First-principles data

Q: What does r2SCAN meta-GGA give for C on Si's site next to Ga on Si's site in 4H-SiC (P63mc) (4H polytype, charge -1, Cs symmetry, local vibrational mode: the 3rd highest of 4, in a phonon gap) (remark: its lab check passed, but had no case like this)?
A: The harmonic vibrational frequency is 676 cm-1 and the harmonic vibrational wavenumber after ¹²C → ¹³C isotopic substitution of the defect's C is 673 cm-1.